First-principles data

crystal; symmetry; functional; theoretical bandgap energy [eV]
RbKO; F4̄3m; HSE06; 2.87
copper thiophosphate; Pmn2₁; an optimally tuned hybrid with spin-orbit coupling; 2.52